First-principles data

HSE06 predicts that a Cl_F center in CaTiF6 (Fm-3m, cubic) (sublattice concentration 1/24) has a computed widest gap near the Fermi level of 4.926 eV and a computed gap between filled and empty levels of 4.926 eV.

PBEsol predicts that La5P4Sb (C2/m) (remark: without LO-TO splitting) has a highest zone-center phonon frequency of 255 cm-1.

r²SCAN predicts that Sc2TaNbGe2 (P-4m2) has a formation energy of -0.70 eV/atom.

PBEsol gives Co substituting for V in L10 VIr (P4/mmm) (1 in 16) a substitution energy of 0.56 eV.

HSE06 gives BaPd2Ga (P63/mmc, hexagonal) a density of states within about 0.2 eV of the Fermi level of 0.411 states/eV per atom.

LDA predicts that SrMgAu(001) (Pnma, orthorhombic) (13.4 Å thick film) has a computed band gap of 0.00 eV.

r²SCAN predicts that a Zn_Cu center in Ag2CuPTe4 (I-4, tetragonal) (sublattice concentration 1/4) has a lattice constant a of 6.319 Å, a lattice constant c of 11.67 Å, a mean distance from the doped site to its 4 nearest neighbours of 2.645 Å and a change in volume per atom of 1.389 %.

PBEsol gives a (10-10) film of Be2Re (about 11 Å thick, with Zn for the outermost Be) a work function of 4.63 eV.

r²SCAN predicts that a neutral He_i center in Sr3YIr8 (Cm, monoclinic) (36-atom supercell, referenced to the pure elements) has a formation energy of 2.51 eV.

PET-OMAD-S (machine-learned potential) gives a neutral Au vacancy (12-fold site) in Au7AgSn2Sb2 (C2/m) (24-atom cell, from the pure elements) a formation energy of 0.90 eV.

HISS gives Ba2Ga4PSe7 (C222, orthorhombic) (close dopant pair) (remark: doubtful) a computed widest gap near the Fermi level of 1.120 eV.

HSE06 gives a (010) slab of Li2PbO3 (film thickness ~14 Å) an electron affinity of 3.85 eV.